formula  space group  case  method  electronic density of states near the Fermi level (within about 0.2 eV) [states/eV per atom]  mean Fermi velocity ⟨vF⟩ [10⁵ m/s]  near-EF spin polarization [%]  largest atomic spin magnetic moment [μ_B]
NiPd  #164  -2% biaxial strain in the (0001) plane  r2SCAN meta-GGA  1.572  2.539  -74.79  0.891